Simulation summary

1. gaseous Hf(N(CH3)2)4, N2 bath gas at 100 Pa, reactant at 10 Pa: unimolecular rate theory on r2SCAN-D4//PBE0-D3(BJ) (remark: the same calculation in ωB97M-V missed its lab check on main-group rates) log10 of the total one-step unimolecular decomposition rate in s⁻¹ (400 °C) -0.6